compound & symmetry & system & functional & remark & result \\
\hline
PtV$_{3}$Hf$_{2}$ & R-3m & neutral platinum monovacancy, supercell size: 24 atoms & TM & doubtful: the cell isn't fully relaxed & electronic DOS in a window of about ±0.4 eV centered on the Fermi energy 1.064 states/eV per atom \\
GaAl3As2P2 & Pm & neutral As vacancy (next to 4 Al), 32-atom cell & WC & - & total magnetic moment per cell 0.926 μB; largest local magnetic moment (spin contribution) 0.051 μB \\
SnInCa$_{4}$Ge$_{4}$ & P4/m & - & DFT-PBEsol & - & formation energy per atom -0.60 eV per atom \\
Ga$_{2}$InTe$_{3}$ & C2/m & 2D sheet, layer number N = 1 & r2SCAN+D3(BJ) & - & cleaving energy 0.24 J/m² \\
Ti4SiC2As & P-6m2 & (11-20) surface, 6.2 Å film & vdW-DF3-opt1 & - & work function Φ 3.77 eV \\
RuYSi & P4/nmm & - & SCAN+rVV10 & - & electronic DOS in a window of about ±0.4 eV centered on the Fermi energy 0.581 states/eV per atom \\
ZnCuPtY$_{3}$Mg$_{3}$ & P3 & neutral native magnesium interstitial, 27-atom simulation cell, with respect to the elemental phases & r2SCAN+SOC & - & defect formation enthalpy ΔH$_{f}$ 2.19 eV \\
Al$_{5}$GaAs$_{4}$Sb$_{2}$ & P2 & substitutional selenium on the arsenic site (site 3 of 3), dopant: Se, 6.25% & DFT-HSE06 & - & theoretical max. energy gap near E$_{F}$ 1.330 eV; theoretical E$_{gap}$ (HOMO-LUMO) 0.000 eV \\
BiYO$_{2}$I$_{2}$ & - & substitutional selenium on the iodine site (next to 1 Bi, 4 I, 4 O and 4 Y) in a sheet, 1-in-8 replacement & DFT-HSE06 & - & theoretical max. energy gap near E$_{F}$ 1.837 eV; theoretical E$_{gap}$ (HOMO-LUMO) 0.775 eV; total magnetic moment per cell 1 μB; largest local magnetic moment (spin contribution) 0.517 μB \\
Zn$_{4}$PdCa$_{2}$Si$_{3}$ & P-4m2 & substitutional cadmium on the calcium site, 1-in-8 replacement & DFT-HSE06 & - & electronic DOS in a window of about ±0.4 eV centered on the Fermi energy 0.262 states/eV per atom \\
BiGaCdTe & R3m & - & DFT-r2SCAN & - & theoretical band gap 0.00 eV \\
Pt$_{2}$Nb & Immm & substitutional nickel on the platinum site, 1-in-18 replacement & optPBE-vdW & - & electronic DOS in a window of about ±0.4 eV centered on the Fermi energy 0.610 states/eV per atom \\
Zr3RhGa5 & P31m & - & DFT-r2SCAN & - & electronic DOS in a window of about ±0.4 eV centered on the Fermi energy 0.385 states/eV per atom \\
Y3Ru2Zn & P4/mmm & - & HSEsol & - & electronic DOS in a window of about ±0.2 eV centered on the Fermi energy 0.530 states/eV per atom \\
RuLaMg & P31m & - & DFT-HSE06 & - & electronic DOS in a window of about ±0.4 eV centered on the Fermi energy 0.444 states/eV per atom \\
double perovskite WCdBa$_{2}$O$_{6}$ & - & - & DFT-HSE06 & - & theoretical max. energy gap near E$_{F}$ 4.368 eV; theoretical E$_{gap}$ (HOMO-LUMO) 4.368 eV \\